{"formula": "(101) tetragonal Ag2Cu3 surface", "sg": "P4/nmm", "case": "11.3 Å thick layer", "xc": "DFT (PBEsol)", "density of states within about 0.2 eV of the Fermi level [states/eV per atom]": 0.284}
{"formula": "(001) orthorhombic Ti2MoGe2Si4 surface", "sg": "C222", "case": "19.6 Å thick layer", "xc": "r2SCAN+SOC", "density of states within about 0.2 eV of the Fermi level [states/eV per atom]": 0.526}
{"formula": "(010) orthorhombic TiCoAs surface", "sg": "Pnma", "case": "7.3 Å thick layer", "xc": "vdW-DF-cx", "density of states within about 0.2 eV of the Fermi level [states/eV per atom]": 0.881}
{"formula": "(110) tetragonal Ag3Cu2 surface", "sg": "P4mm", "case": "6.1 Å thick layer", "xc": "hybrid DFT (HSE06)", "remark": "doubtful", "density of states within about 0.2 eV of the Fermi level [states/eV per atom]": 0.197}
{"formula": "(101) tetragonal Zr5NiZn4 surface", "sg": "P4/mmm", "case": "9.6 Å thick layer", "xc": "DFT-LDA", "density of states within about 0.2 eV of the Fermi level [states/eV per atom]": 0.998}
{"formula": "(11-20) hexagonal YAuSi surface", "sg": "P63mc", "case": "8.5 Å thick layer", "xc": "optB88-vdW", "remark": "doubtful", "density of states within about 0.2 eV of the Fermi level [states/eV per atom]": 0.296}
{"formula": "(110) tetragonal HfTi3C2N2 surface", "sg": "P4mm", "case": "8.7 Å thick layer", "xc": "r2SCAN+SOC", "density of states within about 0.2 eV of the Fermi level [states/eV per atom]": 0.219}
{"formula": "(101) tetragonal AgCu surface", "sg": "P4/nmm", "case": "8.3 Å thick layer", "xc": "DFT (PBEsol)", "density of states within about 0.2 eV of the Fermi level [states/eV per atom]": 0.320}
{"formula": "rhombohedral MgYAu4Zn2", "sg": "R-3m", "xc": "DFT (r2SCAN)", "density of states within about 0.2 eV of the Fermi level [states/eV per atom]": 0.356}
{"formula": "CuAl2-type Ta2Ni", "xc": "hybrid DFT (HSE06)", "density of states within about 0.2 eV of the Fermi level [states/eV per atom]": 0.710}
{"formula": "(110) cubic RuPtP surface", "sg": "F-43m", "case": "11.8 Å thick layer", "xc": "r2SCAN+SOC", "remark": "doubtful", "density of states within about 0.2 eV of the Fermi level [states/eV per atom]": 0.500}
{"formula": "(101) tetragonal NiCu4 surface", "sg": "I4/mmm", "case": "7.4 Å thick layer", "xc": "HISS", "density of states within about 0.2 eV of the Fermi level [states/eV per atom]": 0.319}
{"formula": "(001) HT-TiPtGe surface", "case": "3.7 Å thick layer", "xc": "DFT (r2SCAN)", "density of states within about 0.2 eV of the Fermi level [states/eV per atom]": 1.000}
{"formula": "orthorhombic RuRhPtAl3", "sg": "Amm2", "xc": "DFT (r2SCAN)", "density of states within about 0.2 eV of the Fermi level [states/eV per atom]": 0.206}
{"formula": "orthorhombic Zr2InN", "sg": "Cmcm", "xc": "DFT (r2SCAN)", "density of states within about 0.2 eV of the Fermi level [states/eV per atom]": 0.534}
{"formula": "orthorhombic cuprous telluride", "sg": "Cmcm", "case": "2D form, 1 ML", "xc": "HSE06+D3(BJ)", "density of states within about 0.2 eV of the Fermi level [states/eV per atom]": 0.327}